Computed values

With r²SCAN+rVV10, we obtain for one Ar atom in a-SiC:H with 42 at.% H (modeled as Si₄₀C₄₄H₆₀) (most stable site in a single supercell, center 2.3 Å from the nearest unperturbed host atom, shortest guest–host distance d(Ar–H) = 2.39 Å) (remark: not checked against measurements; the glass is a bond-switching model) a ΔE_sol (free gas → dissolved state, negative if exothermic) of 0.06 eV and a solution-energy zero-point correction ΔE_ZPE of 0.02 eV.
Calculations on one H2O molecule in Sc₂O₃ (amorphous) (most stable site in a single supercell, center 1.94 Å from the nearest unperturbed host atom, shortest guest–host distance d(H–O) = 1.34 Å) with r²SCAN+rVV10 (remark: not checked against measurements; a learned potential made the glass; for the intact gas, which may also react with the glass) yield a ΔE_sol (free gas → dissolved state, negative if exothermic) of -0.18 eV and a solution-energy zero-point correction ΔE_ZPE of 0.09 eV.
With RPBE on rescaled r²SCAN geometries, we obtain for one O atom captured by the Ti monovacancy in orthorhombic TiSi in Pnma, No. 62 (1 Si and 2 Ti around O, counting Ti vacancy formation relative to pure Ti, O supplied by H₂O with loss of H₂) (remark: not checked against measurements) a heat of solution without zero-point correction of 3.66 eV and a solution energy including r2SCAN zero-point energy of 3.44 eV.
With r²SCAN+rVV10, we obtain for one H2O molecule in Al₃O₃N (amorphous) (most stable site in a single supercell, center 1.88 Å from the nearest unperturbed host atom, shortest guest–host distance d(H–O) = 1.77 Å) (remark: not checked against measurements; a learned potential made the glass; bonds of the glass change; for the intact gas, which may also react with the glass) a ΔE_sol (free gas → dissolved state, negative if exothermic) of -0.19 eV and a solution-energy zero-point correction ΔE_ZPE of 0.14 eV.
Calculations on Ru interstitial in a-HfO₂ (q = +3, midgap Fermi level, mean over the most stable site in each supercell) with PBEsol on r²SCAN geometries (remark: not checked against measurements; a learned potential made the glass) yield a heat of solution relative to bulk Ru of 3.44 eV and an insertion energy relative to an isolated Ru atom of -4.33 eV.
Calculations on a substitutional Co impurity at the W site (Co_W) in hexagonal WC in P6̄m2, No. 187 (chemical potentials bounded by the elemental phases or spontaneous vacancy formation, competing compounds not considered) with RPBE on r²SCAN geometries (remark: not checked against measurements) yield a defect formation energy of dissolved Co, W-rich chemical potentials, bulk Co reference of 2.61 eV and a defect formation energy of dissolved Co, C-rich chemical potentials, bulk Co reference of 2.20 eV.
With r²SCAN on rescaled RPBE geometries, we obtain for interstitial N (Nᵢ) in cubic Fe in Im3̄m, No. 229 (ferromagnetic host, most favorable position, nitrogen adjacent to 6 iron atoms, supplied by NH₃ giving off H₂) (remark: the same calculation in RPBE missed its lab check on heats of solution; this functional tends to overestimate metals' moments) a heat of solution without zero-point correction of 0.68 eV and an energy of solution E_sol corrected for zero-point vibrations using RPBE frequencies of 0.26 eV.
Calculations on Pt on Si's site in WSi2 in I4/mmm with RPBE on r²SCAN geometries (remark: not checked against measurements; may not be converged with the cell's size) yield a solution energy of Pt relative to bulk Pt and bulk Si of 1.68 eV.
With PBEsol on r²SCAN geometries, we obtain for a substitutional Cu impurity at the Ti site (Cu_Ti) in hexagonal Ti₅Si₃ in P6₃/mcm, No. 193 (lowest-energy inequivalent site) (remark: not checked against measurements) a solution energy of Cu relative to bulk Cu and bulk Ti of 1.67 eV.
Calculations on interstitial N (Nᵢ) in cubic AlIr in Pm3̄m, No. 221 (ground-state site, N source: NH₃, by-product: H₂) with RPBE on rescaled r²SCAN geometries (remark: not checked against measurements; the real crystal is probably full of vacancies, unlike this ideal one) yield a heat of solution without zero-point correction of 4.16 eV and a solution energy including r2SCAN zero-point energy of 3.77 eV.
With r²SCAN+rVV10, we obtain for one N2 molecule in carbon-doped oxide (SiCOH) with one CH3 for every three Si (amorphous Si₃₀C₁₀O₅₅H₃₀ model) (most stable site in a single supercell, center 2.64 Å from the nearest unperturbed host atom, shortest guest–host distance d(N–H) = 2.83 Å) (remark: not checked against measurements; the glass is a bond-switching model) a ΔE_sol (free gas → dissolved state, negative if exothermic) of -0.23 eV and a solution-energy zero-point correction ΔE_ZPE of 0.02 eV.
With rev-vdW-DF2 on r²SCAN+rVV10 geometries, we obtain for one Kr atom in HfSiO₄ (amorphous) (most stable site in a single supercell, center 3.32 Å from the nearest unperturbed host atom, shortest guest–host distance d(Kr–O) = 3.38 Å) (remark: not checked against measurements; a learned potential made the glass) a ΔE_sol (free gas → dissolved state, negative if exothermic) of -0.31 eV.
Calculations on interstitial Cu (Cuᵢ) in hexagonal TaN in P6̄m2, No. 187 with PBEsol on r²SCAN geometries (remark: not checked against measurements) yield a heat of solution of Cu from bulk copper of 7.64 eV.
With HSE06 on r²SCAN geometries, we obtain for Ru interstitial in a-Y₂Si₂O₇ (q = +1, midgap Fermi level, mean over the most stable site in each supercell) (remark: not checked against measurements; a learned potential made the glass) an insertion energy relative to an isolated Ru atom of -2.59 eV.
Calculations on an excess Ca atom dissolved in fluorosilicate glass (SiOF) at 7% F (q = +1, midgap Fermi level, mean over the most stable site in each supercell) with PBEsol on r²SCAN geometries (remark: not checked against measurements; the glass is a bond-switching model; charge or spin leaves the guest in some cells) yield a heat of solution relative to bulk Ca of -0.57 eV and an insertion energy relative to an isolated Ca atom of -2.68 eV.
With r²SCAN+rVV10, we obtain for one Ar atom in amorphous SiOₓ with x = 1.75 (modelled as Si40O70) (at one cell's lowest site, centred 3.44 Å from the nearest atom of the undisturbed glass, closest contact Ar to O 3.44 Å) (remark: not checked against measurements; the glass is a bond-switching model) a ΔE_sol (free gas → dissolved state, negative if exothermic) of -0.28 eV and a solution-energy zero-point correction ΔE_ZPE of 0.01 eV.
With RPBE on r²SCAN geometries, we obtain for a substitutional Ag impurity at the Ni site (Ag_Ni) in orthorhombic NiSi in Pnma, No. 62 (remark: not checked against measurements) a solution energy of Ag relative to bulk Ag and bulk Ni of 2.43 eV.
With r²SCAN on r²SCAN+rVV10 geometries, we obtain for one NH3 molecule in Si₄O₅N₂ (amorphous) (most stable site in a single supercell, center 2.4 Å from the nearest unperturbed host atom, shortest guest–host distance d(N–Si) = 2.04 Å) (remark: not checked against measurements; a learned potential made the glass) a ΔE_sol (free gas → dissolved state, negative if exothermic) of -0.59 eV.
With r²SCAN+rVV10, we obtain for one Kr atom in porous OSG (SiCOH) with CH3/Si = 2/3 (Si₂₇C₁₈O₄₅H₅₄ cell) (most stable site in a single supercell, center 2.71 Å from the nearest unperturbed host atom, shortest guest–host distance d(Kr–H) = 3.07 Å) (remark: not checked against measurements; the glass is a bond-switching model) a ΔE_sol (free gas → dissolved state, negative if exothermic) of -0.22 eV and a solution-energy zero-point correction ΔE_ZPE of 0.01 eV.
Calculations on a substitutional In impurity at the Al site (In_Al) in cubic ScAl₃ in Pm3̄m, No. 221 (chemical potentials bounded by the elemental phases or spontaneous vacancy formation, competing compounds not considered) with r2SCAN meta-GGA (remark: not checked against measurements) yield a defect formation energy of dissolved In, Al-rich chemical potentials, bulk In reference of 0.41 eV and a defect formation energy of dissolved In, Sc-rich chemical potentials, bulk In reference of -0.25 eV.
With RPBE on r²SCAN geometries, we obtain for a substitutional Co impurity at the N site (Co_N) in tetragonal Ti₂CN in I4₁/amd, No. 141 (chemically ordered alloy) (remark: not checked against measurements) a defect formation energy of dissolved Co, chemical potentials set by bulk Co and N₂ of 5.46 eV.
Calculations on one Cl2 molecule in fluorosilicate glass (SiOF) with 7% F (modelled as Si36F8O68) (at one cell's lowest site, centred 3.03 Å from the nearest atom of the undisturbed glass, closest contact Cl to O 2.97 Å) with r²SCAN on r²SCAN+rVV10 geometries (remark: not checked against measurements; the glass is a bond-switching model) yield a ΔE_sol (free gas → dissolved state, negative if exothermic) of -0.05 eV.
With RPBE on r²SCAN geometries, we obtain for interstitial Cu in MoN in Pnma (remark: not checked against measurements; the perfect host can distort, which makes this less sure) a heat of solution of Cu from bulk copper of 6.36 eV.
With PBE0-D3(BJ) on r²SCAN+rVV10 geometries, we obtain for one HF molecule in compacted amorphous SiO₂ (most stable site in a single supercell, center 2.53 Å from the nearest unperturbed host atom, shortest guest–host distance d(H–O) = 1.63 Å) (remark: not checked against measurements; the glass is a bond-switching model) a ΔE_sol (free gas → dissolved state, negative if exothermic) of -0.29 eV.
With r²SCAN+rVV10 on rescaled r²SCAN geometries, we obtain for interstitial S in RuAl in Pm-3m (most stable site, S next to 2 Al and 4 Ru, S taken from H2S with release of H2) (remark: not checked against measurements) a heat of solution without zero-point correction of 2.88 eV and a solution energy including r2SCAN zero-point energy of 2.83 eV.
Calculations on interstitial Cl (Clᵢ) in cubic AlNi in Pm3̄m, No. 221 (most favorable position, Cl surrounded by 2 Ni and 2 Al atoms, with respect to Cl in gaseous Cl₂) with r2SCAN meta-GGA (remark: not checked against measurements; the small cell strains the interstitial, raising its energy) yield a heat of solution without zero-point correction of 5.75 eV and a ZPE-corrected solution energy of 5.80 eV.
With DD-PBE0 on r²SCAN geometries, we obtain for an extra cobalt atom in organosilicate glass (SiCOH) in which every Si bears one methyl group (q = +2, midgap Fermi level, mean over the most stable site in each supercell) (remark: not checked against measurements; the glass is a bond-switching model) an insertion energy relative to an isolated Co atom of -0.49 eV.
With PBEsol on r²SCAN geometries, we obtain for Al interstitial in a-ZrO₂ (q = +3, midgap Fermi level, mean over the most stable site in each supercell) (remark: not checked against measurements; a learned potential made the glass) a heat of solution relative to bulk Al of -4.08 eV and an insertion energy relative to an isolated Al atom of -7.89 eV.
With optB86b-vdW on r²SCAN geometries, we obtain for a substitutional Na impurity at the Si site (Na_Si) in tetragonal MoSi₂ in I4/mmm, No. 139 (chemical potentials bounded by the elemental phases or spontaneous vacancy formation, competing compounds not considered) (remark: not checked against measurements; may not be converged with the cell's size) a defect formation energy of dissolved Na, Mo-rich chemical potentials, bulk Na reference of 2.49 eV and a defect formation energy of dissolved Na, Si-rich chemical potentials, bulk Na reference of 3.18 eV.
Calculations on an extra Sb atom in organosilicate glass (SiCOH) with two methyl groups to three Si (charge +1, Fermi level at mid-gap, mean over cells' lowest sites) with DD-PBE0 on r²SCAN geometries (remark: not checked against measurements; the glass is a bond-switching model) yield an insertion energy relative to an isolated Sb atom of 0.00 eV.
Calculations on C trapped at a vacancy of Si in CoSi in P213 (C next to 7 Co, including the vacancy's formation, C taken from diamond, removed Si referred to the pure element) with PBEsol on rescaled r²SCAN geometries (remark: not checked against measurements) yield a heat of solution without zero-point correction of 4.09 eV.
Calculations on Mn on Cu's site in CuAl2 in I4/mcm with PBEsol on r²SCAN geometries (remark: not checked against measurements) yield a solution energy of Mn relative to bulk Mn and bulk Cu of 0.39 eV.